{"compound": "vanadium monoboride", "space_group": "Pnma", "system": "neutral vanadium vacancy, 32-atom supercell", "method": "DFT (PBEsol)", "density of states within about 0.4 eV of the Fermi energy [states/eV per atom]": 0.389}
{"compound": "nickel disilicide", "space_group": "I4/mmm", "system": "neutral Ni vacancy, -0.75% biaxial strain in the (001) plane, 24-atom supercell", "method": "r2SCAN meta-GGA", "density of states within about 0.4 eV of the Fermi energy [states/eV per atom]": 0.253}
{"compound": "Mo6CuPt", "space_group": "Pm-3", "method": "DFT-LDA", "remark": "doubtful", "density of states within about 0.4 eV of the Fermi energy [states/eV per atom]": 0.892}
{"compound": "La3RhPt2In3", "space_group": "P31m", "method": "r2SCAN meta-GGA", "density of states within about 0.4 eV of the Fermi energy [states/eV per atom]": 0.680}
{"compound": "Pt4Zn3Ga", "space_group": "Fmmm", "method": "DFT (PBEsol)", "density of states within about 0.4 eV of the Fermi energy [states/eV per atom]": 0.212}
{"compound": "Sc3ZrO", "space_group": "Cm", "system": "neutral O vacancy (next to 6 Sc), 30-atom supercell", "method": "HSEsol", "density of states within about 0.4 eV of the Fermi energy [states/eV per atom]": 0.800}
{"compound": "Ti4GaC2", "space_group": "Cmcm", "method": "HSEsol", "density of states within about 0.4 eV of the Fermi energy [states/eV per atom]": 0.368}
{"compound": "LaNi3Zn2", "space_group": "P6/mmm", "method": "MS-B86bl", "density of states within about 0.4 eV of the Fermi energy [states/eV per atom]": 0.513}